D019 Ti3Ga (P63/mmc) / r²SCAN / plasma energy ħω_p 2.5 eV / root-mean-square Fermi velocity 0.27 ×10⁶ m/s / ħω_ln 22 meV / Allen–Dynes root-mean-square phonon frequency ω_2 25 meV / λ⟨ω²⟩ 170 meV² / phonon energy at 50% of the integrated e-ph coupling strength λ 25 meV
Y3IrPt2Sn3 (P-62m, no. 189) / r²SCAN / plasma energy ħω_p 3.6 eV / root-mean-square Fermi velocity 0.53 ×10⁶ m/s / density of states at the Fermi level for both spins 0.38 per eV per atom / electron-phonon interaction constant λ_el-ph 0.22 / transport electron-phonon coupling constant 0.23 / λ_tr-weighted median phonon energy 14 meV
CaMnSb2 (P4/nmm) / PBEsol / spin-resolved plasma frequency ω_p (each spin) 3.0 eV / per-spin electronic density of states D(E_F) 0.10 per eV per atom / EPC constant λ (each spin) 0.33 / λ_tr (each spin) 0.57
HgSb2 (P-3m1, no. 164) / r²SCAN / ω_p (E ∥ a) 4.8 eV / Drude plasma energy ħω_p in the c direction 5.6 eV
hexagonal MnSb / PBEsol / majority-spin plasma energy 4.3 eV / Fermi-level DOS of majority-spin electrons 0.30 per eV per atom / e–ph coupling parameter λ_maj of majority-spin electrons 0.48 / λ_tr (majority spin) 0.47 / ω_p for minority-spin electrons 2.0 eV / minority-spin DOS at E_F 0.49 per eV per atom
LaZn2 (Imma) / r²SCAN / plasma energy ħω_p 3.7 eV / root-mean-square Fermi velocity 0.35 ×10⁶ m/s / ħω_ln 9.1 meV / Allen–Dynes root-mean-square phonon frequency ω_2 11 meV / λ⟨ω²⟩ 120 meV² / phonon energy at 50% of the integrated e-ph coupling strength λ 9.2 meV
YbZn2Sb2 (P-3m1, no. 164) / r²SCAN / plasma energy ħω_p 1.7 eV / root-mean-square Fermi velocity 0.37 ×10⁶ m/s / ħω_ln 6.7 meV / Allen–Dynes root-mean-square phonon frequency ω_2 11 meV / λ⟨ω²⟩ 14 meV² / phonon energy at 50% of the integrated e-ph coupling strength λ 6.1 meV
In2BiTe (R-3m) / r²SCAN / plasma energy ħω_p 5.9 eV / root-mean-square Fermi velocity 1.04 ×10⁶ m/s / ħω_ln 7.2 meV / Allen–Dynes root-mean-square phonon frequency ω_2 8.7 meV / λ⟨ω²⟩ 51 meV² / phonon energy at 50% of the integrated e-ph coupling strength λ 8.8 meV
SrRh6SiAs3 (P-6m2) / r²SCAN / plasma energy ħω_p 3.4 eV / root-mean-square Fermi velocity 0.38 ×10⁶ m/s / density of states at the Fermi level for both spins 0.47 per eV per atom / electron-phonon interaction constant λ_el-ph 0.37 / transport electron-phonon coupling constant 0.36 / λ_tr-weighted median phonon energy 18 meV
YAu2 (I4/mmm, no. 139) / r²SCAN / ω_p (E ∥ a) 4.8 eV / Drude plasma energy ħω_p in the c direction 5.1 eV
TiP-type HfP (P6_3/mmc, no. 194) / r²SCAN / ω_p (E ∥ a) 3.7 eV / Drude plasma energy ħω_p in the c direction 2.5 eV
SrGaGe (P6_3/mmc, no. 194) / r²SCAN / ω_p (E ∥ a) 2.4 eV / Drude plasma energy ħω_p in the c direction 3.6 eV
L10 PtZn / r²SCAN / plasma energy ħω_p 7.6 eV / root-mean-square Fermi velocity 1.23 ×10⁶ m/s / ħω_ln 12 meV / Allen–Dynes root-mean-square phonon frequency ω_2 15 meV / λ⟨ω²⟩ 34 meV² / phonon energy at 50% of the integrated e-ph coupling strength λ 11 meV
Au3TiTe4 (P-43m) / PBEsol + SOC / plasma energy ħω_p 2.4 eV / root-mean-square Fermi velocity 0.33 ×10⁶ m/s / density of states at the Fermi level for both spins 0.59 per eV per atom / electron-phonon interaction constant λ_el-ph 0.54 / transport electron-phonon coupling constant 0.53 / λ_tr-weighted median phonon energy 5.8 meV
Zr3NiN (Cmcm) / r²SCAN / plasma energy ħω_p 3.3 eV / root-mean-square Fermi velocity 0.38 ×10⁶ m/s / ħω_ln 20 meV / Allen–Dynes root-mean-square phonon frequency ω_2 26 meV / λ⟨ω²⟩ 210 meV² / phonon energy at 50% of the integrated e-ph coupling strength λ 20 meV
HfRh3Zn2 (P-3m1) / r²SCAN / ω_p (E ∥ a) 4.3 eV / Drude plasma energy ħω_p in the c direction 3.5 eV
TaW (Cmmm, no. 65) / r²SCAN / plasma energy ħω_p 7.8 eV / root-mean-square Fermi velocity 0.71 ×10⁶ m/s / density of states at the Fermi level for both spins 0.76 per eV per atom / electron-phonon interaction constant λ_el-ph 0.45 / transport electron-phonon coupling constant 0.42 / λ_tr-weighted median phonon energy 18 meV
MoP (P-6m2) / r²SCAN / plasma energy ħω_p 5.5 eV / root-mean-square Fermi velocity 0.67 ×10⁶ m/s / ħω_ln 29 meV / Allen–Dynes root-mean-square phonon frequency ω_2 34 meV / λ⟨ω²⟩ 320 meV² / phonon energy at 50% of the integrated e-ph coupling strength λ 26 meV
alpha-Pt2Si / PBEsol + SOC / plasma energy ħω_p 6.7 eV / root-mean-square Fermi velocity 0.99 ×10⁶ m/s / ħω_ln 12 meV / Allen–Dynes root-mean-square phonon frequency ω_2 20 meV / λ⟨ω²⟩ 110 meV² / phonon energy at 50% of the integrated e-ph coupling strength λ 9.8 meV
TiNb5Ir2 (P-4m2) / PBEsol + SOC / ω_p (E ∥ a) 4.0 eV / Drude plasma energy ħω_p in the c direction 4.1 eV
La5AsTe4 (I4/mmm, no. 139) / PBEsol + SOC / ω_p (E ∥ a) 4.3 eV / Drude plasma energy ħω_p in the c direction 3.5 eV
CsCl-type RuSi / r²SCAN / plasma energy ħω_p 5.7 eV / root-mean-square Fermi velocity 1.18 ×10⁶ m/s / ħω_ln 19 meV / Allen–Dynes root-mean-square phonon frequency ω_2 26 meV / λ⟨ω²⟩ 100 meV² / phonon energy at 50% of the integrated e-ph coupling strength λ 17 meV
HfVSi (P4/nmm, no. 129) / r²SCAN / ω_p (E ∥ a) 4.3 eV / Drude plasma energy ħω_p in the c direction 2.8 eV
Nb3S2 (I4/mmm, no. 139) / r²SCAN / ω_p (E ∥ a) 5.0 eV / Drude plasma energy ħω_p in the c direction 1.5 eV
Sc4RhPd3 (P4/mmm, no. 123) / r²SCAN / plasma energy ħω_p 5.9 eV / root-mean-square Fermi velocity 0.62 ×10⁶ m/s / ħω_ln 12 meV / Allen–Dynes root-mean-square phonon frequency ω_2 16 meV / λ⟨ω²⟩ 87 meV² / phonon energy at 50% of the integrated e-ph coupling strength λ 10 meV
monoclinic CoGe / r²SCAN / plasma energy ħω_p 4.4 eV / root-mean-square Fermi velocity 0.46 ×10⁶ m/s / ħω_ln 18 meV / Allen–Dynes root-mean-square phonon frequency ω_2 21 meV / λ⟨ω²⟩ 130 meV² / phonon energy at 50% of the integrated e-ph coupling strength λ 19 meV
hexagonal Laves phase ZrAl2 / r²SCAN / plasma energy ħω_p 2.1 eV / root-mean-square Fermi velocity 0.29 ×10⁶ m/s / density of states at the Fermi level for both spins 0.36 per eV per atom / electron-phonon interaction constant λ_el-ph 0.14 / transport electron-phonon coupling constant 0.16 / λ_tr-weighted median phonon energy 23 meV
Zr4Pd2N (Fd-3m, no. 227) / r²SCAN / plasma energy ħω_p 2.1 eV / root-mean-square Fermi velocity 0.21 ×10⁶ m/s / ħω_ln 11 meV / Allen–Dynes root-mean-square phonon frequency ω_2 15 meV / λ⟨ω²⟩ 130 meV² / phonon energy at 50% of the integrated e-ph coupling strength λ 12 meV
NbO (Pm-3m, no. 221) / r²SCAN / plasma energy ħω_p 5.4 eV / root-mean-square Fermi velocity 0.63 ×10⁶ m/s / ħω_ln 25 meV / Allen–Dynes root-mean-square phonon frequency ω_2 30 meV / λ⟨ω²⟩ 480 meV² / phonon energy at 50% of the integrated e-ph coupling strength λ 22 meV
Zr9O2N4 (P-3c1, no. 165) / r²SCAN / plasma energy ħω_p 2.7 eV / root-mean-square Fermi velocity 0.34 ×10⁶ m/s / density of states at the Fermi level for both spins 0.35 per eV per atom / electron-phonon interaction constant λ_el-ph 0.42 / transport electron-phonon coupling constant 0.44 / λ_tr-weighted median phonon energy 23 meV
Li2IrSi3 (P6_3/mmc, no. 194) / PBEsol + SOC / ω_p (E ∥ a) 3.7 eV / Drude plasma energy ħω_p in the c direction 4.5 eV
Y4PdGa12 (Im-3m, no. 229) / r²SCAN / plasma energy ħω_p 3.6 eV / root-mean-square Fermi velocity 0.65 ×10⁶ m/s / ħω_ln 15 meV / Allen–Dynes root-mean-square phonon frequency ω_2 17 meV / λ⟨ω²⟩ 89 meV² / phonon energy at 50% of the integrated e-ph coupling strength λ 16 meV